| Formula | Symmetry | Method | Result |
|---|---|---|---|
| SiGe3 | P-4m2 | PET-OMAD-S (machine-learned potential) | Γ-point frequency of the computational cell's topmost phonon branch 384.6 cm^-1; mixing enthalpy (reference states: Ge and Si, both in space group Fd$\bar{3}$m) 9.074 meV atom⁻¹ |
| As1 O5 Ta1 | P4/nmm | DFT-PBE | Γ-point frequency of the computational cell's topmost phonon branch 966.8 cm^-1; Voigt–Reuss–Hill shear modulus 60.41 GPa; Young's modulus E in the Hill approximation 155.3 GPa; stiffness matrix element C11 275.5 GPa; stiffness matrix element C12 56.24 GPa; stiffness matrix element C13 75.37 GPa |